Calculated properties

r²SCAN+DMFT at 600 K predicts that SrVO3 in P6_3/mmc (double counting: following, bands: r2scan, kelvin: 600) has a magnetic ions' share of the states at the poorer edge of the gap by DMFT, taken as 0 if there is no gap or a wide band sets it of 0.00 %.